First-principles data

interstitially incorporated V in amorphous Si<sub>3</sub>N<sub>4</sub> (q = 0, average of the lowest-energy sites of the cells) was studied in r²SCAN (remark: this method missed its lab check; a learned potential made the glass; the guest binds to a flaw of the glass in some cells), where its minimum interatomic distance to V equals 2.06 Å.